| Compound | Space group | Theory | Remark | Mixing energy relative to TaAsSe and NbAsSe in the Immm structure [meV/atom] |
|---|---|---|---|---|
| NbTa$_3$As$_4$Se$_4$ | C2, No. 5 | r²SCAN | doubtful: the cell and its end members may not have kept one structure | -1.025 |